Crystal	Symmetry	Theory	Result
MgV₃(P₂O₇)₂	P2₁/c, no. 14	r2SCAN+U	energy above hull 56 meV/atom; density 3.62 g/cm³
silver nickel fluoride (Ag₂Ni₂F₇)	Fd-3m, no. 227	r2SCAN+U	nearest neighbours (Ni–F) 1.99 Å; nearest neighbours (Ag–F) 2.23 Å
barium bismuth oxide (Ba₈Bi₄O₃)	I4/mmm, no. 139	HSE06	calculated band gap 0.00 eV
barium calcium copper fluoride (Ba₂CaCu₃F₁₄)	C2/c, no. 15	r2SCAN	bulk over shear modulus 2.21; longitudinal sound speed 4.81 km/s; transverse sound speed 2.55 km/s; mean sound speed 2.85 km/s; Debye temperature 360 K; minimum lattice thermal conductivity 0.99 W/(m K)
Bi₂Cu₂Al₂S₃Cl₈	P6₃/m, no. 176	r2SCAN+rVV10 shifted to the HSE06 gap	refractive index at 589 nm (across c) 2.46; refractive index at 589 nm (along c) 2.18
Ba2NiAuAs2	P-6m2	r2SCAN+rVV10	mean Bader basin volume (Ba) 26.5 Å³; mean Bader basin volume (Ni) 19.2 Å³; mean Bader basin volume (Au) 26.7 Å³; mean Bader basin volume (As) 27.2 Å³
Cu₂O(SeO₃)	P2₁/c, no. 14	r2SCAN	mean electron mass 5.10 electron masses
intermetallic Co₂NiGa₈	Cmmm, no. 65	r2SCAN	states at the Fermi level per eV per atom of its element (Co 3d) 0.87; states at the Fermi level per eV per atom of its element (Ni 3d) 0.59; states at the Fermi level per eV per atom of its element (Ga 4s) 0.050; states at the Fermi level per eV per atom of its element (Ga 4p) 0.31